compound	space group	case	theory	result
Ni3RuSiGe	Pm	-	MS-PBEl	D(E) averaged from about 0.4 eV below to about 0.4 eV above EF 0.626 states/eV per atom
CoCuAl	P3m1	neutral Co-on-Al antisite, 27-atom cell	PBEsol	D(E) averaged from about 0.4 eV below to about 0.4 eV above EF 0.861 states/eV per atom; spin polarization around the Fermi energy -39.88 %; net spin magnetic moment per cell 9.534 Bohr magnetons; maximum local spin moment 1.167 Bohr magnetons